formula & symmetry & case & functional & remark & result \\
\hline
ZrB₂ & P6/mmm & Bi solute, rich limits set by the pure elements or spontaneous vacancies, ignoring other compounds & RPBE on r2SCAN geometries & the same calculation in r2SCAN missed its lab check; may not be converged with the cell's size; this route is in doubt & equilibrium activation energy of diffusion by Zr vacancies, from its most stable site (Zr-rich) 9.77 eV; equilibrium activation energy of diffusion by Zr vacancies, from its most stable site (B-rich) 6.78 eV \\
ZrC & Fm-3m & dissolved Os, rich limits set by the pure elements or spontaneous vacancies, ignoring other compounds & PBEsol on r2SCAN geometries & the same calculation in r2SCAN missed its lab check; this route is in doubt & equilibrium activation energy of diffusion by Zr vacancies, from its most stable site (Zr-rich) 10.63 eV; equilibrium activation energy of diffusion by Zr vacancies, from its most stable site (C-rich) 9.67 eV \\
ZrSi2 & Cmcm & dissolved Au, rich limits set by the pure elements or spontaneous vacancies, ignoring other compounds & PBEsol on r2SCAN geometries & the same calculation in r2SCAN missed its lab check & equilibrium activation energy of diffusion by Zr vacancies, from its most stable site (Zr-rich) 12.42 eV; equilibrium activation energy of diffusion by Si vacancies, from its most stable site (Zr-rich) 1.66 eV; equilibrium activation energy of diffusion by Zr vacancies, from its most stable site (Si-rich) 6.72 eV; equilibrium activation energy of diffusion by Si vacancies, from its most stable site (Si-rich) 2.80 eV \\